Computed values

## FeMgO2 (space group R-3m), [1-100] axis strained uniaxially by +1%
PBE results
mean transverse strain: -0.277 %